DFT results

## Na2Cr3Cl8 in C2/m
r²SCAN+U+rVV10 results
mean atoms-in-molecules (AIM) charge on Na: 0.89 e
mean atoms-in-molecules (AIM) charge on Cr: 1.39 e
mean atoms-in-molecules (AIM) charge on Cl: -0.74 e

## C22H24N6O12Zn2 in P-1
r²SCAN+rVV10 results
K0: 24 GPa

## MgMnAu4Al2 in R-3m
r2SCAN meta-GGA results
average volume per atom: 16.4 A^3/atom

## Ca6Pd2O in P21/c
r2SCAN meta-GGA results
DOS at the Fermi level: 0.36 per eV per atom